Within r2SCAN+D3(BJ), rhombohedral Ti3ZrSe8 in R-3m, #166 is found to have a formation energy from the elements of -1.34 eV per atom.
Within SevenNet-l3i5 (machine-learned potential), cubic Zr3As4 in I-43d, #220 is found to have a lowest optical phonon frequency at Γ (imaginary shown as negative) of 56.37 1/cm.
orthorhombic Co2C (dicobalt carbide) in Pnnm, #58 (+1.6% uniaxial deformation along [001]) was studied in r2SCAN, where its N(E) within ~0.2 eV of EF equals 0.894 states/eV per atom, its total energy per atom referenced to zero strain equals 2.323 meV per atom and its σ_uniaxial (tensile > 0) equals 5.163 GPa.
rhombohedral In4BSb2As3 in R3m, #160 was studied in PET-OMAD-S (machine-learned potential), where its B0 equals 52 GPa.